compound & space group & system & functional & cubic forces at classical thermal displacements percent of harmonic & four phonon percent of heat carrying phonons scattering & tunnelling percent of conductivity \\
\hline
Sr6YCr(BO3)6 & R-3 & at 600 K & r2SCAN+U & 19 & 14 & 38 \\
Nb2NiSe2S4 & No. 12 & 600 K & r2SCAN+rVV10 & 22 & 8 & 2 \\
Bi2MgSnO6 & R3 & at 300 K & r²SCAN & 15 & 11 & 12 \\
zinc-blende BeTe & - & 300 K & r²SCAN & 17 & 10 & 0.00 \\